First-principles data

Formula, Space group, Functional, Result, measured
Cu2CdGeO4, P2/m, "r2SCAN with independent particles and HSE06's gap, at long wavelengths", Δn(ω→0) in the IPA 0.196; n(0) (IPA) 2.18, -
Cd4Se5Zn, #160, "r2SCAN with independent particles and HSE06's gap, at long wavelengths", Δn(ω→0) in the IPA 0.015; n(0) (IPA) 2.48, -
Cu2Ge2HI3, #156, "r2SCAN with independent particles and HSE06's gap, at long wavelengths", Δn(ω→0) in the IPA 0.199; n(0) (IPA) 2.65, -
LuMnO3, Pnma, "r2SCAN+U with independent particles and r2SCAN+U's gap, at long wavelengths", Δn(ω→0) in the IPA 0.226; n(0) (IPA) 2.49, -
GaPHI, P3m1, "r2SCAN with independent particles and HSE06's gap, at long wavelengths", Δn(ω→0) in the IPA 0.002; n(0) (IPA) 2.42, -
GaAlTe5, I-4, "an independent-particle absorption spectrum (r2SCAN+rVV10, shifted to HSE06's gap)", Δn(ω→0) in the IPA 0.804; polarization-dependent absorption edge shift 0.24 eV; n(0) (IPA) 3.51; ε∞ (IPA) 12.31; photovoltaic efficiency limit for an absorber thickness of 50 nm 16.3 %; calculated absorption onset relative to the band gap 0.20 eV, -
CuO3Sm, #62, "r2SCAN+U with independent particles and r2SCAN+U's gap, at long wavelengths", Δn(ω→0) in the IPA 0.585; n(0) (IPA) 3.12, -
CdCu2Se3SiTe, #8, "r2SCAN+rVV10 with independent particles and HSE06's gap, at long wavelengths", Δn(ω→0) in the IPA 0.088; n(0) (IPA) 2.85, -
YHfZrPt2AuSb4, I212121, "r2SCAN with independent particles and HSE06's gap, at long wavelengths", Δn(ω→0) in the IPA 0.192; n(0) (IPA) 4.92, -
DyCuO3, Pnma, "r2SCAN+U with independent particles and r2SCAN+U's gap, at long wavelengths", Δn(ω→0) in the IPA 0.226; n(0) (IPA) 3.34, -
Zn3Ge2Te5, R3m, "r2SCAN with independent particles and HSE06's gap, at long wavelengths", Δn(ω→0) in the IPA 0.358; n(0) (IPA) 3.74, -
CaZr2O5, P21/c, "r2SCAN with independent particles and HSE06's gap, at long wavelengths", Δn(ω→0) in the IPA 0.031; n(0) (IPA) 2.11, -
V2O3, C2/c, "r2SCAN+U with independent particles and r2SCAN+U's gap, at long wavelengths", Δn(ω→0) in the IPA 0.514; n(0) (IPA) 2.77, -
BaNa2S4, #140, "r2SCAN+rVV10 with independent particles and HSE06's gap, at long wavelengths", Δn(ω→0) in the IPA 0.195; n(0) (IPA) 2.05, -
AgUS3, C2/m, "r2SCAN with independent particles and HSE06's gap, at long wavelengths", Δn(ω→0) in the IPA 0.694; n(0) (IPA) 2.91, -
cubic BAs, F-43m, "an independent-particle absorption spectrum (r2SCAN, shifted to HSE06's gap)", Δn(ω→0) in the IPA 0.000; polarization-dependent absorption edge shift 0.00 eV; n(0) (IPA) 2.90; ε∞ (IPA) 8.40; calculated absorption onset relative to the band gap 2.36 eV, "refractive index 3.04 (zincblende, at 908 nm)"